First-principles data

Compound & Symmetry & System & experiment & Functional & Remark & Electron affinity χ [eV] \\
\hline
CuGa2AsSe2 & Cmc21 & (100) surface, 11.9 Å film & - & r2SCAN+D3(BJ)-ATM & - & 3.83 \\
calcium magnesium sulfide CaMgS$_2$ & No. 63 & (001)-oriented surface, film 10.9 angstroms in thickness & - & PBEsol & - & 2.07 \\
InAl$_2$B$_2$As$_5$ & No. 8 & (010)-oriented surface, film 3.8 angstroms in thickness & - & HSE06 & - & 3.85 \\
In$_2$Ga$_2$S$_3$Se & No. 8 & two-dimensional (2D) nanosheet, 2 monolayers & - & LDA & doubtful & 4.89 \\
Rb$_2$KAt$_3$ & No. 164 & (11$\bar{2}$0)-oriented surface, film 10.4 angstroms in thickness & - & HSE06 & - & 2.05 \\
Pt$_3$S$_2$Se$_4$ & - & two-dimensional (2D) nanosheet & - & PBEsol & - & 4.39 \\
dicalcium nitride hydride & No. 166 & (11$\bar{2}$0)-oriented surface, film 14.1 angstroms in thickness & - & PBEsol & - & 1.54 \\
strontium pyrotantalate & No. 12 & (110)-oriented surface, film 5.6 angstroms in thickness & - & HSE12s+SOC & - & 2.21 \\
hexagonal germanium oxide & - & (10$\bar{1}$1)-oriented surface, film 6.9 angstroms in thickness & - & r2SCAN & - & 5.72 \\
silver thallium sulfide AgTlS & No. 62 & (010)-oriented surface, film 8.7 angstroms in thickness & - & r2SCAN & - & 3.59 \\
ordered In$_{0.8}$Al$_{0.2}$Sb & No. 119 & (100)-oriented surface, film 4.6 angstroms in thickness & - & PBEsol & - & 3.89 \\
Ba2Au2Sn & Immm & (100) surface, 4.8 Å film & - & HSE06 & - & 2.29 \\
BeZn$_3$SeTe$_3$ & No. 8 & (010)-oriented surface, film 4.1 angstroms in thickness & - & PBEsol+D3(BJ) & - & 2.61 \\
germanium(II) telluride & No. 156 & two-dimensional (2D) nanosheet, 1 ML & GeTe (R3m): electron affinity = 4.2 eV (2e+20 carriers per cm³, from Al-Al2O3-GeTe junction, tunnelling) & vdW-DF-C09 & doubtful & 3.53 \\
strontium fluorotitanate & No. 166 & (11$\bar{2}$0)-oriented surface, film 7.2 angstroms in thickness & - & r2SCAN & - & 4.63 \\
MoGaO4 & I41md & (110) surface, 4.6 Å film & - & r2SCAN & - & 4.97 \\
Rb$_2$PdN$_2$O$_4$Cl$_2$ & No. 64 & (100)-oriented surface, film 7.6 angstroms in thickness & - & r2SCAN & - & 3.18 \\
copper(II) tantalate & No. 2 & (001)-oriented surface, film 17.8 angstroms in thickness & - & HSE06 & not the ground state & 2.81 \\
niobium vanadium oxide NbVO$_5$ & No. 129 & (100)-oriented surface, film 16.9 angstroms in thickness & - & r2SCAN & - & 5.84 \\
GaAl$_4$PAs$_4$ & No. 44 & (100)-oriented surface, film 4.0 angstroms in thickness & - & HSE06 & - & 3.44 \\
zirconium disulphide & No. 11 & (100)-oriented surface, film 4.8 angstroms in thickness & - & HSE06 & - & 4.75 \\
MgPb2SSe2 & Imm2 & (010) surface, 11.8 Å film & - & WC & - & 3.44 \\
strontium gold tin sulfide SrAu$_2$SnS$_4$ & No. 23 & (010)-oriented surface, film 11.4 angstroms in thickness & - & HSE06 & - & 3.75 \\
ScAgF4 & P21/c & (010) surface, 10.3 Å film & - & LDA & - & 4.50 \\
ZrPtSSe3 & - & sheet & - & HISS+SOC & doubtful & 4.60 \\
ZrBrCl & No. 160 & two-dimensional (2D) nanosheet, 3 monolayers & - & r2SCAN+D3(BJ) & doubtful & 3.78 \\
zincblende beryllium polonide & - & (110)-oriented surface, film 8.2 angstroms in thickness & - & r2SCAN & - & 3.10 \\
Ge$_5$Si & No. 12 & (001)-oriented surface, 10.2-Å-thick slab passivated with hydrogen & - & HSEsol & - & 3.21 \\
rubidium strontium tantalum oxide RbSr$_2$TaO$_5$ & No. 71 & (010)-oriented surface, film 12.5 angstroms in thickness & - & r2SCAN & - & 2.56 \\
vanadium molybdenum niobium sulfide VMoNbS$_6$ & No. 8 & two-dimensional (2D) nanosheet, 1 ML & - & HSE06+D3(BJ) & - & 5.83 \\
CdHg$_2$SeTe$_2$ & No. 36 & (100)-oriented surface, film 13.5 angstroms in thickness & - & LDA & - & 4.73 \\
GaPbIO$_6$ & No. 149 & (11$\bar{2}$0)-oriented surface, film 10.3 angstroms in thickness & - & BLYP & - & 4.56 \\